According to r2SCAN+rVV10, the ligand transfer F* + SiCl4 → Cl* + SiFCl3, which hands Cl to a top Ti atom (originally bonded to 4 O and 2 F) on fluorinated anatase TiO₂(101) at 10.3 F/nm² (1.16 nm² surface cell) has a bond length of the newly formed Cl–Ti bond in the product state of 2.19 Å.